DFT results

rev-vdW-DF2 gives an ordered monolayer of the carboxylic acid C5H10O2 (R-COOH → RCOO* + ½ H2, R = butyl) on bare Ni(111) (3.85 molecules per nm², 1 per cell) (remark: not checked against measurements; uncertain by about 0.2 μB) a ΔM_spin of the FM slab upon adsorption of 0.1 μB per molecule.